First-principles data

Compound & System & Method & r(O–H) for the newly formed bond, product [Å] \\
\hline
α-cristobalite SiO2(101) with 2.4 OSiMe3 and 2.4 OH per nm² & etch step (*O)Si(CH3)3 + HF(g) + HF(g) → *OH + HF(g) + SiF(CH3)3(g) (HF breaking the last Si-O back bond, with a second HF as the proton's relay), 1.63 nm² cell & r2SCAN+rVV10 & 0.97 \\